Computed values

Q: What does HSE06 + spin-orbit coupling give for holes in rhombohedral Sr<sub>4</sub>PtO<sub>6</sub> (R-3c) (remark: The holes are so heavy that they may hop rather than move in bands, which the calculation assumes)?
A: The Seebeck coefficient at 300 K (doping 1e+18 per cm³) is 751 μV/K, the Seebeck coefficient at 300 K (doping 1e+19 per cm³) is 553 μV/K, the Seebeck coefficient at 300 K (doping 1e+20 per cm³) is 354 μV/K and the Seebeck coefficient at 300 K (doping 1e+21 per cm³) is 155 μV/K.